DFT results

NiAs-type SnCu was studied in r²SCAN+D3(BJ), where its density of states within about 0.4 eV of the Fermi level equals 0.316 states/eV per atom. As_In[0] in InAl3AsSb3 (Amm2, #38) (32 atoms per supercell, pure elements as reference) was studied in r2SCAN, where its formation energy equals 1.83 eV.